Computed values

Hafnium incorporated on the calcium sublattice in ordered Ba$_{0.5}$Sr$_{0.25}$Ca$_{0.25}$ (Cm) (sublattice concentration 1/9) was studied in DFT (r2SCAN) (remark: doubtful: it includes the strain energy of another functional's geometry), where its substitutional energy equals 3.1 eV. Within hybrid DFT (HSE06), carbon incorporated on the silicon sublattice in Ge$_5$Si (R32) (sublattice concentration 1/8) (remark: doubtful: it includes the strain energy of another functional's geometry) is found to have a substitutional energy of 2.1 eV. Within rev-vdW-DF2, cadmium incorporated on the magnesium sublattice (next to 2 Ag, 9 Mg and 3 Rh) in AgMg$_3$Rh (C2/c) (sublattice concentration 1/18) (remark: doubtful: it includes the strain energy of another functional's geometry) is found to have a substitutional energy of 0.0 eV. Indium incorporated on the zinc sublattice in CuHfZn (P31m) (sublattice concentration 1/9) was studied in SCAN+rVV10 (remark: doubtful: it includes the strain energy of another functional's geometry), where its substitutional energy equals 0.1 eV. Cadmium incorporated on the chromium sublattice in chromium mononitride (CrN) (I4/mmm) (sublattice concentration 1/16) was studied in MACE-MPA-0 (machine-learned potential), where its substitutional energy equals 2.7 eV. Within hybrid DFT (HSE06), silicon incorporated on the nitrogen sublattice (next to 3 Mg, 1 Ti and 2 Zr) in ordered MgZr$_{0.5}$Ti$_{0.5}$N$_2$ (P2/m) (sublattice concentration 1/16) is found to have a substitutional energy of 7.4 eV. Within r2SCAN+SOC, germanium incorporated on the bismuth sublattice in Au$_3$BiMg$_2$ (P4/mmm) (sublattice concentration 1/4) (remark: doubtful: it includes the strain energy of another functional's geometry) is found to have a substitutional energy of 0.4 eV. Antimony incorporated on the phosphorus sublattice (8-fold site) in NiP$_2$Zr (P4/nmm) (sublattice concentration 1/16) was studied in DFT (LDA) (remark: doubtful: it includes the strain energy of another functional's geometry), where its substitutional energy equals 1.7 eV. Bismuth incorporated on the germanium sublattice in Cu$_7$Ge (Fm$\bar{3}$m) (sublattice concentration 1/4) was studied in BLYP (remark: doubtful: it includes the strain energy of another functional's geometry), where its substitutional energy equals 1.2 eV. Mo substituting for Nb in NbAsTe (C2/m) (1 in 10) was studied in hybrid DFT (HSE06), where its substitutional energy equals 1.6 eV. Cd substituting for Ga (site 4 of 4) in Ga2AsSb (P1) (1 in 16) was studied in PET-MAD-S 1.6 (machine-learned potential), where its substitutional energy equals 0.7 eV. Mercury incorporated on the cadmium sublattice in ordered Cd$_{0.4}$Zn$_{0.6}$O (R$\bar{3}$m) (sublattice concentration 1/8) was studied in PET-OMat-S (machine-learned potential), where its substitutional energy equals 1.9 eV.